Calculated properties

Task: estimate the RPBE result for O diffusion along the (11-24)[1-100] symmetric tilt grain boundary in hcp Ru (remark: the same calculation in r2SCAN missed its lab check).
Answer: energy penalty for substitutional occupancy by O relative to its most stable state there 0.65 eV and energy of the O interstitial relative to the lowest-energy O configuration there 0.00 eV

Q: What does DFT (r2SCAN) give for O diffusion along the coincidence-site-lattice interface between Mo(110) and Ru(0001) (15:16 surface unit cells, twist angle 24.7°, in-plane strain in Ru of 3% and 0.9%) (remark: this method missed its lab check; an idealized interface)?
A: The energy penalty for substitutional occupancy by O relative to its most stable state there is 0.48 eV and the energy of the O interstitial relative to the lowest-energy O configuration there is 0.00 eV.

Task: estimate the DFT (r2SCAN) result for O transport along the coincidence interface of Ru(0001) with TiN(111), N-terminated (domain-matched at 16:13 surface unit cells, 13.9° twist, TiN carrying strains of 0.3% and 0.3%) (remark: this method missed its lab check; an idealized interface).
Answer: energy penalty for substitutional occupancy by O relative to its most stable state there 0.00 eV